Calculated properties

gaseous TiCl4(OH2), name: aquatetrachlorotitanium | CCSD(T)//ωB97X-D3(BJ) (remark: not checked against measurements) | IE_v: 11.12 eV | IP_ad: 10.11 eV
gaseous PdMe2(PMe3), name: dimethyl(trimethylphosphine)palladium | ωB97M-V//ωB97X-D3(BJ) (remark: not checked against measurements) | IE_v: 7.51 eV | IE_ad (rearranged cation structure): 5.42 eV | adiabatic electron affinity: 0.33 eV | vertical electron detachment energy of the anion: 0.70 eV
gaseous WCl5(py), name: pentachloro(pyridine)tungsten | PBE0-D3(BJ)//ωB97X-D3(BJ) (remark: not checked against measurements) | IE_v: 7.92 eV | IP_ad: 7.75 eV | vertical first electron affinity: 2.78 eV | adiabatic electron affinity: 3.08 eV | vertical electron detachment energy of the anion: 3.28 eV
gaseous InMe2(NC4H8), name: dimethyl(pyrrolidino)indium | CCSD(T)//ωB97X-D3(BJ) (remark: not checked against measurements) | IE_v: 7.51 eV | IP_ad: 6.85 eV | adiabatic electron affinity: 0.38 eV | vertical electron detachment energy of the anion: 1.11 eV
gaseous VEtCl3, name: trichloro(ethyl)vanadium | ωB97M-V//ωB97X-D3(BJ) (remark: not checked against measurements; unsure, as CCSD(T) disagrees) | IE_v: 8.96 eV | IP_ad: 8.72 eV
gaseous Y(NH2)(OEt)2, name: amidodiethoxoyttrium | PBE0-D3(BJ)//ωB97X-D3(BJ) (remark: not checked against measurements) | IE_v: 8.38 eV | IP_ad: 7.82 eV | vertical first electron affinity: 0.25 eV | adiabatic electron affinity: 0.46 eV | vertical electron detachment energy of the anion: 0.63 eV
gaseous InCl(OtBu), name: (tert-butoxo)chloroindium | CCSD(T)//ωB97X-D3(BJ) (remark: not checked against measurements) | IE_v: 8.26 eV | vertical first electron affinity: 2.37 eV | adiabatic electron affinity: 3.03 eV | vertical electron detachment energy of the anion: 3.58 eV
gaseous Mn(CF3)(CO)4, name: tetracarbonyl(trifluoromethyl)manganese | ωB97M-V//ωB97X-D3(BJ) (remark: not checked against measurements) | IE_v: 8.85 eV | vertical electron detachment energy of the anion: 2.82 eV
gaseous SeH(NEt2), name: (diethylamido)hydridoselenium | PBE0-D3(BJ)//ωB97X-D3(BJ) (remark: not checked against measurements) | IE_v: 8.62 eV | adiabatic electron affinity (anion is a weakly bound complex of fragments): 0.62 eV | vertical detachment energy of the anion (weakly bound fragments): 2.53 eV
gaseous TeMePh, name: methyl(phenyl)tellurium | r2SCAN-D4//ωB97X-D3(BJ) (remark: not checked against measurements) | IE_v: 7.30 eV | IP_ad: 7.28 eV
gaseous SnMe3(NCO), name: (isocyanato)trimethyltin | CCSD(T)//ωB97X-D3(BJ) (remark: not checked against measurements) | IE_v: 9.91 eV | IP_ad: 9.25 eV | adiabatic electron affinity: 0.16 eV | vertical electron detachment energy of the anion: 2.04 eV
gaseous Nb(O)HEt2, name: diethylhydridooxoniobium | CCSD(T)//ωB97X-D3(BJ) (remark: not checked against measurements) | IE_v: 8.88 eV | IE_ad (rearranged cation structure): 7.14 eV | adiabatic EA with rearrangement of the anion: 0.73 eV | vertical detachment energy (VDE) of the structurally rearranged anion: 1.15 eV
gaseous WCl5(thf), name: pentachloro(tetrahydrofuran)tungsten | ωB97M-V//ωB97X-D3(BJ) (remark: not checked against measurements; far from the other functionals) | IE_v: 8.30 eV | IP_ad: 8.12 eV | adiabatic electron affinity: 3.29 eV | vertical electron detachment energy of the anion: 3.49 eV
gaseous CoCp(py), name: (cyclopentadienyl)(pyridine)cobalt | B2GP-PLYP-D3(BJ)//ωB97X-D3(BJ) (remark: not checked against measurements) | IE_v: 5.85 eV | IP_ad: 5.86 eV | vertical first electron affinity: 0.16 eV | adiabatic electron affinity: 0.53 eV | vertical electron detachment energy of the anion: 0.60 eV
gaseous La(NH2)(OEt)2, name: amidodiethoxolanthanum | r2SCAN-D4//ωB97X-D3(BJ) (remark: not checked against measurements) | IE_v: 7.73 eV | IP_ad: 7.24 eV | vertical first electron affinity: 0.35 eV | adiabatic electron affinity: 0.45 eV | vertical electron detachment energy of the anion: 0.54 eV
gaseous Ti(NHtBu)(OMe)3, name: (tert-butylamido)trimethoxotitanium | r2SCAN-D4//ωB97X-D3(BJ) (remark: not checked against measurements) | IE_v: 7.82 eV | IP_ad: 7.13 eV | adiabatic electron affinity: 0.10 eV | vertical electron detachment energy of the anion: 0.73 eV
gaseous Pd(NH2)(acac), name: (acetylacetonato)(amido)palladium | B2GP-PLYP-D3(BJ)//ωB97X-D3(BJ) (remark: not checked against measurements; spin-contaminated) | IE_v: 8.43 eV | vertical electron detachment energy of the anion: 2.46 eV
gaseous RuH(iPr-amd)(CO)2, name: dicarbonyl(N,N'-diisopropylacetamidinato)hydridoruthenium | B2GP-PLYP-D3(BJ)//ωB97X-D3(BJ) (remark: not checked against measurements) | IE_v: 7.48 eV | IP_ad: 7.26 eV | vertical first electron affinity: 0.58 eV | adiabatic electron affinity: 0.96 eV | vertical electron detachment energy of the anion: 1.74 eV
gaseous WF6(thf), name: hexafluoro(tetrahydrofuran)tungsten | B2GP-PLYP-D3(BJ)//ωB97X-D3(BJ) (remark: not checked against measurements) | IE_v: 11.12 eV | adiabatic ionization energy (cation is a weakly bound complex of fragments): 9.33 eV | vertical first electron affinity: 1.53 eV | adiabatic electron affinity (anion is a weakly bound complex of fragments): 3.06 eV | vertical detachment energy of the anion (weakly bound fragments): 3.75 eV
gaseous Ru(NH2)(hfac)(CO)2, name: amidodicarbonyl(hexafluoroacetylacetonato)ruthenium | B2GP-PLYP-D3(BJ)//ωB97X-D3(BJ) (remark: not checked against measurements) | IE_v: 8.89 eV | IP_ad: 8.18 eV | vertical first electron affinity: 1.23 eV | adiabatic electron affinity: 2.08 eV | vertical electron detachment energy of the anion: 3.60 eV
gaseous Pd(MeCp)(allyl), name: (allyl)(methylcyclopentadienyl)palladium | r2SCAN-D4//ωB97X-D3(BJ) (remark: not checked against measurements) | IE_v: 6.85 eV | IP_ad: 6.53 eV | adiabatic EA with rearrangement of the anion: 0.52 eV | vertical detachment energy (VDE) of the structurally rearranged anion: 0.97 eV
gaseous La(iPr-fmd)3, name: tris(N,N'-diisopropylformamidinato)lanthanum | ωB97M-V//ωB97X-D3(BJ) (remark: not checked against measurements) | IE_v: 7.17 eV | IP_ad: 6.76 eV
gaseous Hf(NHtBu)(OMe)3, name: (tert-butylamido)trimethoxohafnium | ωB97M-V//ωB97X-D3(BJ) (remark: not checked against measurements) | IE_v: 8.05 eV | IP_ad: 7.50 eV